Task: estimate the r2SCAN result for InAlO3 [R-3c].
Answer: hole effective mass (harmonic mean over directions) 1.866 mₑ

Task: estimate the PBE result for Lu3CuS3Te2 [P-62m] (+3% biaxial strain in the (10-10) plane, other dimensions held) (remark: doubtful).
Answer: hole effective mass (harmonic mean over directions) 0.769 mₑ

Q: What does PBE give for PbTiCa2O6 [#38]?
A: The hole effective mass (harmonic mean over directions) is 1.056 mₑ.

Task: estimate the r²SCAN+rVV10 result for CsLiH4SO5 [Cm] (-1.5% biaxial strain in the (001) plane).
Answer: hole effective mass (harmonic mean over directions) 3.163 mₑ

Q: What does r2SCAN give for InScN2 [R3m]?
A: The hole effective mass (harmonic mean over directions) is 0.915 mₑ.

Q: What does PBE give for InAl2P3 [P3m1]?
A: The hole effective mass (harmonic mean over directions) is 0.301 mₑ.

Task: estimate the LDA result for Fe3RuC4 [#146] (biaxial ε∥ = -0.75%, (11-20) plane) (remark: doubtful: the gap is so narrow that the bands may be inverted).
Answer: hole effective mass (harmonic mean over directions) 1.835 mₑ

Task: estimate the vdW-DF-cx result for AlCuAsCl [#160] (biaxial ε∥ = +2.4%, (0001) plane) (remark: doubtful).
Answer: hole effective mass (harmonic mean over directions) 0.409 mₑ